DFT results

We ran GGA-PBE on Na₄NpO₅ (No. 87) and found that its computed band gap is 1.0 eV.
When Rb₂NiSb₂ (No. 63) is calculated with HSE, the computed band gap is 1.2 eV.
When SrCoSiO5 (P-1) is calculated with r²SCAN+U, the computed band gap is 0.7 eV.
When LiMnAs (No. 129) is calculated with HSE, the computed band gap is 1.4 eV.
We ran r²SCANh on Ba₂Hf₃O₈ (No. 65) and found that its computed band gap is 4.8 eV.
We ran HSE on Rb₃Ac₂Ta₃O₁₂ (No. 146) and found that its computed band gap is 4.9 eV.
When LiNbSe₂ (No. 194) is calculated with HSE06+D3, the computed band gap is 1.0 eV.
We ran HSE on LiBaPb2MgF9 (Cm) and found that its computed band gap is 6.0 eV.